C20H17N3O3 (P1), at 1.5 GPa by CAM-B3LYP => calculated bandgap energy 6.87 eV